ordered Hf0.5Zr0.5 (20-21) (P-6m2) by r²SCAN => surface energy 1.93 J m-2
In5As3Se3 (Cm) by HSE => enthalpy of formation -0.47 eV per atom
CdMg2Te3 (Cc) by G0W0 from r²SCAN (with r²SCAN's spin-orbit coupling added) => calculated G0W0+SOC direct band gap 3.02 eV, smallest vertical gap minus band gap by single-shot GW including spin-orbit effects 0.00 eV
BeTi3P2 (001) (Pnma) by r²SCAN+rVV10 => surface energy 2.26 J m-2
La5Si3 (I4/mcm) by r²SCAN => site magnetic moment (max.) 0.35 μ_B, μ_0M_s 0.05 T, absolute spin polarisation at the Fermi level 43 %, energy advantage of parallel spin alignment over the best alternative arrangement 40 meV per magnetic atom
Bi15LuLa16O48 (R3) by B3LYP => enthalpy of formation -2.51 eV per atom
Hf2Cr2C3 (C2/m), (31-1) surface, no spin by r²SCAN => surface energy 1.95 J m-2
SrGe7N10 (Pc), element: Sr by a learned potential, harmonic, on a structure that the potential relaxed and DFT didn't => lowest Γ-point optical phonon frequency from a machine-learned potential (negative if imaginary) 39 cm-1, maximum phonon frequency at Γ from a machine-learned interatomic potential (no NAC) 993 cm-1, minimum phonon frequency over cell-doubling q-points with a machine-learned interatomic potential (negative values denote imaginary frequencies) 14 cm-1, imaginary soft-mode frequency from an ML potential (most negative value, 0 if none) 0 cm-1, phonon ω_max (MLIP) 1016 cm-1, average phonon frequency from a machine-learning interatomic potential 452 cm-1
BeZnO2 (I-42d) by HSE => mean atomic volume 9.0 Å³/atom
Zr3Tc2Ag (P4/mmm) by r²SCAN => net magnetization 0.00 μ_B/atom
HgCu2GeTeSe3 (Cm) by r²SCAN+rVV10 => elongation of the Wulff shape 1.03, flatness of the crystal's equilibrium form 1.1, proportion of the equilibrium particle surface occupied by the dominant facet type 19 %, area-averaged γ of the equilibrium crystal shape (ECS) 0.50 J m-2, nanoparticle formation energy (size 5 nm) -0.141 eV per atom, Wulff shape sphericity Ψ 0.96
Mo2VTi2 (10-11) (R-3m) by GGA-PBEsol => surface energy 2.64 J m-2
ordered Cd0.8Zn0.2O (Cmc21) by the study of doping limits (r²SCAN, against HSE06's band edges) => p-type Fermi-level pinning energy above the valence-band maximum 0.43 eV
CaAu2In (Fm-3m) by r²SCAN+rVV10 => modulus of rigidity 22 GPa, Young's modulus (Y) 60 GPa
Ca3Zr2O7 (Cmc21) by HSE => calculated minimum direct energy gap 5.77 eV
Ho2CaO4 (Fd-3m) by HSE (remark: 4f moments left out) => net magnetization 0.00 μ_B/atom